DFT results

1. Ge₂TeSe, two-dimensional structure: GGA-PBE E_vac − E_CBM 3.37 eV